| compound | space group | case | method | result |
|---|---|---|---|---|
| tetragonal Ba₂CuO₇Si₂ | P4̄2₁m | - | r²SCAN | maximum local spin moment 0.700 μB |
| rhombohedral hafnium zirconium selenide Hf₅ZrSe₃ | R3 | keeping the Hf₅ZrS₃ lattice | HSE06 | average DOS within approximately ±0.2 eV of the Fermi level 0.220 states/eV per atom |
| rhombohedral IrCo₄Rh₂ intermetallic | R3m | - | GGA-PBEsol | net spin moment 1.0 μB/atom |
| SrPbHf2O6 | P4/mmm | - | MS2 | mean atomic volume 14 Å3/atom |